{"compound": "the reaction Ru(CH3)Cp(CO)2(g) + 6 NH3(g) → Ru(s) + 6 HCN(g) + 2 CO(g) + 10 H2(g)", "method": "rev-vdW-DF2", "remark": "this method missed its lab check, putting depositions too far uphill", "ΔE_rxn (electronic) [eV]": 14.22, "thermodynamic driving force as ΔG of reaction at 200 °C, each gas at 1 bar [eV]": 4.81, "thermodynamic driving force as ΔG of reaction at 300 °C, each gas at 1 bar [eV]": 3.34, "thermodynamic driving force as ΔG of reaction at 400 °C, each gas at 1 bar [eV]": 1.86}
{"compound": "overall reaction Ti(C₆H₆)₂(g) + 2 SiH₂Cl₂(g) = TiSi₂(s) + 2 C₆H₆(g) + 4 HCl(g)", "method": "optB88-vdW//rev-vdW-DF2", "remark": "this method missed its lab check, putting depositions too far uphill", "ΔE_rxn (electronic) [eV]": 1.64, "thermodynamic driving force as ΔG of reaction at 200 °C, each gas at 1 bar [eV]": -0.16, "thermodynamic driving force as ΔG of reaction at 300 °C, each gas at 1 bar [eV]": -0.52, "thermodynamic driving force as ΔG of reaction at 400 °C, each gas at 1 bar [eV]": -0.88}